When In₈AsP₂Sb₅ (space group Cm, #8) is calculated with HSEsol (remark: doubtful: it includes the strain energy of another functional's geometry), the energy of mixing from In8P3Sb5 and In8As3Sb5 in the Cm structure is 0.209 meV/atom.
When a sheet of MoSTe (space group Imm2) (2 layers) is calculated with optB88-vdW, the ionization energy is 5.06 eV.
When the (100) surface plane of Al₆P₅Sb (space group C2, #5) (film 11.8 angstroms in thickness) is calculated with r2SCAN+D3(BJ), the electron affinity is 4.33 eV.
When PtFeHf₂Sb₂ (space group I4̄2d, #122) is calculated with HSE, the elastic constant C44 is 80.34 GPa, the Poisson's ratio (Hill average) is 0.282, the longitudinal speed of sound in a polycrystal is 4.711 km/s, the transverse speed of sound in a polycrystal is 2.595 km/s and the elastic Debye temperature is 319.1 K.
We ran r²SCAN on a substitutional germanium impurity at the phosphorus site (site 1 of 3) in Al₃Ga₄P₃Sb₄ (space group Cm, #8) (1 in every 9 substituted) and found that its lattice constant a is 7.158 Å, its lattice constant b is 4.136 Å, its lattice constant c is 24.05 Å, its mean distance from the doped site to its 4 nearest neighbours is 2.476 Å and its change in volume per atom is 0.254 %.
We ran r²SCAN on the (100) surface plane of ZrHf₄C₂N₃ (space group C2/m, #12) (film 14.0 angstroms in thickness) and found that its work function is 3.74 eV.
When a slab cut parallel to the (101) plane of Co₂BaN₂ (film thickness ~8 Å, plane indexed on the ordered lattice) is calculated with HSE, the density of states within about 0.2 eV of the Fermi level is 0.276 states/eV per atom.
When the (110) surface plane of half-Heusler PbPtHf (film 6.8 angstroms in thickness) is calculated with r²SCAN, the surface energy is 1.62 J/m2.